DFT results

DFT-r2SCAN gives the (100) As1 Pt2 Sn1 Sr1 surface (P2<sub>1</sub>/m) (9.1 Å thick) an average distance from each atom to its closest neighbor of 2.655 Å, a distance between the top and bottom atomic planes of the slab of 7.331 Å and a min. internuclear distance of 2.445 Å.
optB88-vdW predicts that Ag1 O2 Sr1 (P4/mmm) has an average DOS within approximately ±0.4 eV of the Fermi level of 0.166 states/eV per atom.
DFT-r2SCAN gives Co3 Fe1 Ni2 (P-1) a crystallographic density D<sub>x</sub> of 8.914 g/cm3, an average distance from each atom to its closest neighbor of 2.442 Å, a lattice parameter a of 4.946 Å, a cell parameter along the b axis of 5.541 Å, a c of 5.568 Å and a mean Co–neighbor distance (12 nearest neighbors) of 2.486 Å.
DFT-r2SCAN gives an Y<sub>In</sub> center in pyrochlore In<sub>2</sub>Ge<sub>2</sub>O<sub>7</sub> (sublattice concentration 1/8) a lattice parameter a of 9.763 Å, an average bond length at the dopant site (2 nearest neighbors) of 2.224 Å and a per-atom volume change ΔV/V<sub>0</sub> of 0.762 %.
DFT-PBEsol predicts that La5Y3S8 (R-3m) has a Hill shear modulus of 45.56 GPa, a Young's modulus E in the Hill approximation of 117.7 GPa, a c<sub>11</sub> of 151.7 GPa and a c<sub>12</sub> of 47.98 GPa.
DFT-PBEsol gives a vanadium dopant on a Hf site in Ba1 Hf1 S3 (Cmmm) (sublattice concentration 1/6) a total spin magnetic moment of the cell of 1 Bohr magnetons and a max. atomic spin moment m<sub>s</sub> of 0.879 Bohr magnetons.
MS1 gives a Ge<sub>Pd</sub> center in δ-Pd<sub>2</sub>Al<sub>3</sub> (x_Ge = 3.57%) an average DOS within approximately ±0.4 eV of the Fermi level of 0.216 states/eV per atom.
TASK predicts that Cr2 Sc1 Te4 (C2/m) has an average DOS within approximately ±0.2 eV of the Fermi level of 0.321 states/eV per atom, a spin polarisation in the vicinity of the Fermi level of 99.94 % and a max. atomic spin moment m<sub>s</sub> of 3.784 Bohr magnetons.